Calculated properties

We ran r²SCAN on a Zn atom (bonded to 4 O; 2.44 Å from the defect) (the higher in coupling of 2 such) at an O vacancy holding two H (charge +2; as one H on metal and a hydroxyl; the missing O was bonded to 3 In and 1 Zn; nearest metals Zn at 1.7 Å, In at 2.0 Å, In at 2.6 Å, In at 3.0 Å and In at 3.6 Å) in amorphous In-Zn mixed oxide with a molar In-to-Zn ratio of 1:3 (remark: such values missed their lab check; a learned potential made the glass) and found that its ⁶⁷Zn C_Q is 25.1 MHz and its EFG tensor asymmetry is 0.51.
We ran LAK on r²SCAN geometries on a Zn atom (bonded to 4 O; 3.47 Å from the defect) at an O vacancy holding one H (charge -1; as H on metal; the missing O was bonded to 1 Ga and 3 Zn; nearest metals Ga at 1.8 Å, Zn at 2.1 Å, Zn at 2.2 Å, Zn at 2.8 Å and Zn at 3.2 Å) in amorphous Ga-Zn mixed oxide with a molar Ga-to-Zn ratio of 1:2 (remark: such values missed their lab check; a learned potential made the glass; metals trap two of the electrons, and in HSE06 such forms are almost never as stable as charge +1) and found that its ⁶⁷Zn C_Q is 34.3 MHz.
When a Zn atom (with a share of the trapped electrons; neighbours O at 2.03, 2.03 and 2.10 Å; nearest metal Ga at 2.49 Å; 1.74 Å from the defect) at an O vacancy holding one H (charge -1; as H on metal; the missing O was bonded to 1 Ga and 2 Zn; nearest metals Ga at 1.6 Å, Zn at 1.7 Å, Zn at 2.3 Å, Zn at 3.1 Å and Zn at 3.2 Å) in In-Ga-Zn oxide (amorphous, 1:1:4 metal atomic ratio) is calculated with r²SCAN (remark: such values missed their lab check; a learned potential made the glass; metals trap two of the electrons, and in HSE06 such forms are almost never as stable as charge +1; the sign means little, as η is near 1), the ⁶⁷Zn C_Q is -16.7 MHz and the EFG tensor asymmetry is 0.99.
When a Zn atom (bonded to 4 O; 3.66 Å from the defect) at an O vacancy holding two H (charge 0; as two H on metals; the missing O was bonded to 4 Zn; nearest metals Zn at 1.9 Å, Zn at 1.9 Å, Zn at 2.3 Å, Zn at 2.4 Å and Zn at 3.1 Å) in amorphous In-Zn mixed oxide with a molar In-to-Zn ratio of 1:5 is calculated with LAK on r²SCAN geometries (remark: such values missed their lab check; a learned potential made the glass), the ⁶⁷Zn C_Q is 16.1 MHz.
When a Zn atom (bonded to 4 O at 1.99 to 2.05 Å) in amorphous In-Ga-Zn oxide (In:Ga:Zn = 2:1:3) (defect-free, quenched sample 5) is calculated with r²SCAN with semicore states (remark: such values missed their lab check; a learned potential made the glass), the ⁶⁷Zn C_Q is 18.1 MHz.
When a Zn atom (bonded to 4 O at 1.94 to 2.02 Å) (the higher in coupling of 2 such) in amorphous Ga-Zn mixed oxide with a molar Ga-to-Zn ratio of 1:5 (quenched sample no. 6, free of defects) is calculated with r²SCAN with semicore states (remark: such values missed their lab check; a learned potential made the glass), the ⁶⁷Zn C_Q is 13.4 MHz.
When a Zn atom (bonded to 4 O; 3.48 Å from the defect) at interstitial H (charge +1; as a hydroxyl; nearest metals Ga at 2.4 Å, Zn at 2.7 Å, Ga at 2.8 Å, Zn at 2.8 Å and Ga at 3.4 Å) in amorphous Ga-Zn oxide (Ga:Zn = 1:1) is calculated with r²SCAN (remark: such values missed their lab check; a learned potential made the glass), the ⁶⁷Zn C_Q is -11.4 MHz and the EFG tensor asymmetry is 0.34.
We ran r²SCAN on a Zn atom (bonded to 4 O; 3.90 Å from the defect) at an O vacancy (charge 0; the missing O was bonded to 1 In and 2 Zn; nearest metals Zn at 1.6 Å, Zn at 1.6 Å, In at 1.9 Å, Zn at 3.3 Å and Zn at 3.4 Å) in amorphous In-Zn mixed oxide with a molar In-to-Zn ratio of 1:2 (remark: such values missed their lab check; a learned potential made the glass) and found that its ⁶⁷Zn C_Q is -6.7 MHz and its EFG tensor asymmetry is 0.84.
We ran HSE06 on r²SCAN geometries on a Zn atom (neighbours O at 1.83, 1.86 and 1.90 Å; nearest metal Ga at 3.10 Å; 2.39 Å from the defect) at an O vacancy (charge +2; the missing O was bonded to 1 In, 1 Ga and 1 Zn; nearest metals Zn at 2.4 Å, Ga at 2.8 Å, In at 2.9 Å, Ga at 3.1 Å and Ga at 3.2 Å) in In-Ga-Zn oxide (amorphous, 1:2:1 metal atomic ratio) (remark: such values missed their lab check; a learned potential made the glass) and found that its ⁶⁷Zn C_Q is 59.7 MHz and its EFG tensor asymmetry is 0.30.
When a Zn atom (bonded to 5 O; 2.69 Å from the defect) at an O vacancy holding two H (charge +2; as one H on metal and a hydroxyl; the missing O was bonded to 3 In and 1 Zn; nearest metals In at 2.2 Å, In at 2.4 Å, Zn at 2.5 Å, In at 3.1 Å and In at 3.2 Å) in In-Ga-Zn oxide (amorphous, 1:3:6 metal atomic ratio) is calculated with HSE06 on r²SCAN geometries (remark: such values missed their lab check; a learned potential made the glass), the ⁶⁷Zn C_Q is 17.5 MHz.
We ran r²SCAN on a Zn atom (with a share of the trapped electrons; neighbours O at 1.93, 2.03 and 2.15 Å; nearest metal In at 2.60 Å; 1.76 Å from the defect) at an O vacancy (charge 0; the missing O was bonded to 1 In and 2 Zn; nearest metals In at 1.2 Å, Zn at 1.8 Å, Zn at 1.8 Å, In at 3.4 Å and Zn at 3.5 Å) in amorphous In-Zn oxide (In:Zn = 1:1) (remark: such values missed their lab check; a learned potential made the glass) and found that its ⁶⁷Zn C_Q is -20.2 MHz and its EFG tensor asymmetry is 0.82.
When a Zn atom (bonded to 4 O; 2.49 Å from the defect) at an O vacancy holding two H (charge 0; as two H on metals; the missing O was bonded to 2 Ga and 1 Zn; nearest metals Ga at 1.7 Å, Ga at 1.9 Å, Zn at 2.0 Å, Zn at 3.0 Å and Ga at 3.1 Å) in amorphous Ga-Zn oxide (Ga:Zn = 2:1) is calculated with r²SCAN (remark: such values missed their lab check; a learned potential made the glass), the ⁶⁷Zn C_Q is 27.4 MHz and the EFG tensor asymmetry is 0.62.
When a Zn atom (bonded to 4 O; 3.55 Å from the defect) at interstitial H (charge -1; as a hydroxyl; nearest metals Ga at 2.4 Å, Zn at 2.5 Å, In at 2.6 Å, Zn at 2.8 Å and Zn at 2.8 Å) in In-Ga-Zn oxide (amorphous, 1:3:2 metal atomic ratio) is calculated with r²SCAN (remark: such values missed their lab check; a learned potential made the glass; metals trap two of the electrons, and in HSE06 such forms are almost never as stable as charge +1), the ⁶⁷Zn C_Q is 18.6 MHz and the EFG tensor asymmetry is 0.58.
When a Zn atom (bonded to 4 O at 1.91 to 2.07 Å) in In-Ga-Zn oxide (amorphous, 3:1:1 metal atomic ratio) (quenched sample no. 8, free of defects) is calculated with r²SCAN with semicore states (remark: such values missed their lab check; a learned potential made the glass), the ⁶⁷Zn C_Q is -24.1 MHz.